{"compound": "HfTiN", "space_group": "Pmn21", "method": "MACE-MPA-0 (machine-learned potential)", "bulk modulus [GPa]": 191}
{"compound": "HgZnSSe", "space_group": "#156", "method": "DFT (PBE)", "VRH shear modulus G [GPa]": 20.02, "Young's modulus (Voigt–Reuss–Hill average) [GPa]": 53.32, "single-crystal elastic constant C11 [GPa]": 78.36, "single-crystal elastic constant C12 [GPa]": 40.94, "single-crystal elastic constant C13 [GPa]": 34.06, "single-crystal elastic constant C33 [GPa]": 101.5}
{"compound": "intermetallic LiCuPb", "space_group": "#194", "method": "DFT (r2SCAN)", "DOS within ~0.2 eV of E_F [states/eV per atom]": 0.271}
{"compound": "Fe2AsI", "space_group": "#187", "method": "MACE-MPA-0 (machine-learned potential)", "lowest zone-center optical phonon frequency (negative if imaginary) [cm^-1]": 55.42}
{"compound": "intermetallic Sr2Bi", "space_group": "#139", "system": "(1 0 0) surface plane, 5.0 Å film", "method": "DFT (PBEsol)", "average nearest-neighbor distance [Å]": 3.315, "film thickness t from the outermost nuclear positions [Å]": 4.367, "minimum nearest-neighbour distance [Å]": 3.266}
{"compound": "wurtzite MgTe", "system": "(11-20) surface plane, 11.4 Å film", "method": "DFT (PBEsol)", "average nearest-neighbor distance [Å]": 2.748, "film thickness t from the outermost nuclear positions [Å]": 9.486, "minimum nearest-neighbour distance [Å]": 2.711}
{"compound": "phenacite-type Ge3N4", "system": "Bi_Ge, 1 in 12", "method": "vdW-DF-cx", "remark": "doubtful", "calculated widest gap in the density of states around E_F [eV]": 0.689}
{"compound": "alpha-LiAlO2", "system": "(11-20) surface plane, 4.2 Å film", "method": "DFT (PBE)", "calculated bandgap energy [eV]": 2.50}